Calculated properties

With RPBE//rev-vdW-DF2, we obtain for the reaction Ir(acac)(CO)2(g) + 3/2 O2(g) → Ir(s) + 7 CO(g) + 7/2 H2(g) (acac: acetylacetonate) (remark: this method missed its lab check, putting depositions too far uphill) a ZPE-uncorrected reaction energy (electronic energies only) of 1.57 eV, a free energy of reaction, ΔG_r, at 200 °C and a partial pressure of 1 bar for each gas of -4.95 eV, a free energy of reaction, ΔG_r, at 300 °C and a partial pressure of 1 bar for each gas of -6.09 eV and a free energy of reaction, ΔG_r, at 400 °C and a partial pressure of 1 bar for each gas of -7.22 eV.
With transition-state theory with Eckart tunneling on PW6B95-D3(BJ)//ωB97X-D3(BJ), we obtain for the homogeneous gas reaction BBr3 + SiH3 → BBr2 + SiH3Br (abstraction route) a log10 k at 100 °C (high-pressure limit, k in cm³ molecule⁻¹ s⁻¹) of -16.4, a log10 k at 200 °C (high-pressure limit, k in cm³ molecule⁻¹ s⁻¹) of -15.8, a log10 k at 300 °C (high-pressure limit, k in cm³ molecule⁻¹ s⁻¹) of -15.4 and a log10 k at 400 °C (high-pressure limit, k in cm³ molecule⁻¹ s⁻¹) of -15.1.
Calculations on Ti(i) migration in ferroelectric orthorhombic hafnium oxide (path: the lowest for long-range travel along one line, charge +2) with DFT-PBEsol (remark: depends on the cell's size; a change of spin could lower the barrier; not checked against measurements) yield a diffusion barrier of 2.75 eV and a ΔV_m (> 0 if the migration barrier rises under compression) of -1.4 Å³.
With rev-vdW-DF2//r²SCAN+rVV10, we obtain for the reaction [C4H9O3P]H* + Hf(NEtMe)4 → [C4H9O3P]Hf(NEtMe)3* + HNEtMe (Hf(NEtMe)4 = tetrakis(ethylmethylamido)hafnium) at a full inhibitor layer of butylphosphonic acid (bound by BuPO3H2 + OH* → PC4H10O3* + H2O; 3.4 per nm²) on amorphous SiO2 with 4.1 OH per 100 Å² of surface (lateral cell area: 1.45 nm²) (remark: not checked against measurements; one patch of a glass that a learned potential made; the slab has a lower form; the top may be a constrained point on the way into the layer) a ΔE_TS (vs. separated reactants) of 0.01 eV.
With LAK on r²SCAN geometries, we obtain for an O vacancy (charge +1) in amorphous In-Ga-Zn-O (In:Ga:Zn = 1:4:1) (remark: not checked against measurements; a learned potential made the glass; such forms are almost never the stable ones; some sites may ionize in a larger cell) a site-averaged root-mean-square width of the overall ESR hyperfine envelope from In, Ga and H nuclei (29 sites) of 165.2 mT, a SD of the complete ESR hyperfine pattern from In, Ga and H (minimum of 29 sites) of 34.2 mT, a square root of the second central moment of the full In, Ga and H EPR hyperfine pattern, maximum over 29 sites of 871.0 mT and a 1σ variation in the total rms hyperfine broadening of the ESR spectrum by In, Ga and H nuclei over 29 sites of 196.2 mT.
With DD-PBE0 on HSE06 geometries, we obtain for C on Si's site next to a vacancy of Si in zinc-blende SiGe [F-43m] (an ordered alloy, charge -1, spin 1/2, about Cs symmetry, nucleus: Si with 4 Ge at 2.40 to 2.41 Å, 2.41 Å from the atom with the most spin, mean of 2 alike) (remark: the ground state is unsure; may be spin-contaminated) a N↑ − N↓ in the atom's Voronoi cell of 0.050 electrons.
With PBE0-D3(BJ)//ωB97X-D3(BJ), we obtain for the post-reactive complex for SiCl3(CH2CH2CH3) + Si(NH2)(OSiH3)3 → SiCl2(NH2)(CH2CH2CH3) + SiCl(OSiH3)3 (gas phase) (singlet; second reactant: a molecular model of an amino group on oxide; surface modeled: silicon oxynitride) (remark: not checked against measurements) an enthalpy at 298 K with respect to the infinitely separated reactants of -30.6 kJ/mol.
Calculations on an In atom (with a share of the trapped electrons; neighbours O at 2.22, 2.25, 2.28 and 2.35 Å; nearest metal In at 3.03 Å; 1.52 Å from the defect) at an O vacancy (charge 0; the missing O was bonded to 2 In and 1 Ga; nearest metals In at 1.5 Å, In at 1.6 Å, Ga at 2.9 Å, Ga at 3.1 Å and In at 3.4 Å) in amorphous In-Ga-Zn-O (In:Ga:Zn = 3:1:2) with DFT-r2SCAN (remark: such values missed their lab check, which had only other elements; a learned potential made the glass; it may ionize in a larger cell; includes a lasting rearrangement of the glass) yield a ¹¹⁵In C_Q of -212 MHz and an electric field gradient asymmetry parameter of 0.55.
Calculations on Pca2_1 Hf0.5Zr0.5O2:(La,Ge) with 6.25% La and 3.12% Ge on the cation sublattice and 1.56% charge-compensating V_O on the O sublattice (stress-free, one Zr15Hf14La2GeO63 SQS, homogeneous ferroelectric reversal along the tetragonal-mediated path) with DFT (LDA) (remark: the same calculation in r2SCAN+rVV10 missed its lab check; includes an atom's hop to another site; real films switch at far lower fields) yield a forward intrinsic coercive field (maximum-slope estimate from the switching path) of 15.5 MV/cm and an intrinsic E_c from the steepest slope of the path (backward) of 7.9 MV/cm.
Calculations on the gas-phase reaction Hf(MeCp)2Me(OMe) + HF → Hf(MeCp)2F(OMe) + CH4 with CCSD(T)//PBE0-D3(BJ) (remark: not checked against measurements; the barrier from the reactants' complex may be much higher) yield a single-step enthalpy barrier at 298 K from separated reactants of 13.0 kJ/mol.
Calculations on MgNi6Si6 [P6/mmm] (r2SCAN structure) with r²SCAN + Boltzmann transport with a constant relaxation time (remark: this method missed its lab check on Hall coefficients for a constant mean free path; a component's sign depends on the scattering that is assumed; so anisotropic that a polycrystal's value can lie far from the mean) yield a low-field ordinary Hall constant at 295 K for a field applied along the a direction (positive if hole-like) of -1.49 ×10⁻¹⁰ m³/C, a weak-field ordinary Hall constant at 295 K for a c-axis field (positive if hole-like) of 1.81 ×10⁻¹⁰ m³/C and a directionally averaged low-field Hall coefficient R_0 at T = 295 K of -0.389 ×10⁻¹⁰ m³/C.
With DFT-r2SCAN, we obtain for an O atom (bonded to 3 In; 3.87 Å from the defect) at interstitial H (charge +1; as a hydroxyl; nearest metals In at 2.9 Å, In at 2.9 Å, In at 2.9 Å, In at 3.1 Å and In at 3.1 Å) in a-In2O3 (remark: such values missed their lab check; a learned potential made the glass; the sign means little, as η is near 1) a ¹⁷O C_Q of 4.67 MHz and an electric field gradient asymmetry parameter of 0.98.